the reaction HCHO* → CH2* + O* on Ru/Si-terminated CsCl-type RuSi(110) by RPBE//rev-vdW-DF2 (remark: not checked against measurements) => ΔE of reaction with adsorbates at infinite separation 0.07 eV
NiSi [Pnma], self-supporting film (orientation (100), thickness 3.07 nm), atomic layers: 48, termination: Si on Ni (both faces), unrelaxed first interlayer spacing: 0.87 Å, temperature: 300 K, current direction: [001] by PBEsol on rescaled r2SCAN geometries (remark: not checked against measurements) => width-normalized ballistic conductance 15.7 G₀/nm, Sharvin conductance per unit area 0.398 ×10¹⁵ S/m², ballistic conductance per unit area normalised by its bulk value 0.778, conductivity ratio σ/σ_bulk assuming equal, constant relaxation times 0.539